Compound; Space group; System; Theory; Cell volume per atom [Å³/atom]
LaPd; Cmcm, orthorhombic; -; SevenNet-0 (machine-learned potential); 26
HfSnS2Se2; P3m1, trigonal; -0.75% uniaxial strain along [11-20]; SevenNet-l3i5+D3(BJ) (machine-learned potential); 24